Q: What does r2SCAN+U give for CuNi2PtO5 (space group C2/m, monoclinic)?
A: The formation energy per atom is -0.91 eV atom⁻¹.